- ScO(OH) (scandium oxyhydroxide) (#36): r2SCAN+rVV10 cell volume per atom 10.5 A^3/atom
- NaNbS2 (P63/mmc): HSE06 hybrid DFT theoretical band gap E$_{g}$ 1.14 eV
- MgScAl$_{3}$SiN$_{6}$ (#4): r2SCAN meta-GGA (remark: without LO-TO splitting) maximum zone-center phonon frequency (no LO-TO splitting) 935 cm-1
- Os2Au3GaAl2 (P4/mmm): DFT (PBEsol) heat of formation -0.23 eV/atom
- LuTaCN (#129): r2SCAN+rVV10 heat of formation -1.39 eV/atom
- HgScSBr (Pmmn): r2SCAN+D4 cell volume per atom 28.3 A^3/atom
- BaMgBiH (#156): r2SCAN meta-GGA theoretical Kane energy parameter of the lowest vertical band-to-band transition 8.01 eV, theoretical absorption onset relative to the band gap 0.25 eV
- K$_{3}$Au$_{3}$P$_{2}$ (#166): DFT (PBEsol) heat of formation -0.47 eV/atom
- NH$_{4}$SbS$_{2}$ (#15): r2SCAN+rVV10 theoretical density 2.77 g/cm³, energy relative to the most stable decomposition products -22 meV/atom, crystal binding energy relative to isolated atoms 3.27 eV/atom
- KNO3 (C2/m): r2SCAN meta-GGA theoretical direct gap E$_{g}$^dir 3.48 eV
- La2In2Te (P63/mmc): PBEsol with the coupling to phonons electronic heat capacity coefficient γ$_{el}$ 2.56 mJ/(mol K²)
- CaPd2Bi2 (P4/nmm): r2SCAN meta-GGA net magnetization 0.00 μ_B/atom